[DFT-HSE06] V_O–2H complex near the interface of a-HfO2 on a-InGa3Zn2O8, 1.4 Å into the amorphous InGa3Zn2O8 from interface 1 (remark: one site in one model; includes a wider rearrangement of the stack; a lower structure may be missing; the passivant doesn't stay bonded at the defect; not checked against measurements): binding energy (positive if bound) relative to 2 separate atoms of interstitial H 4.9 Å into the amorphous InGa3Zn2O8 (Fermi level at the VBM of amorphous InGa3Zn2O8) = 0.65 eV, binding energy (positive if bound) relative to 2 separate atoms of interstitial H 4.9 Å into the amorphous InGa3Zn2O8 (Fermi level at the CBM of amorphous InGa3Zn2O8) = 0.65 eV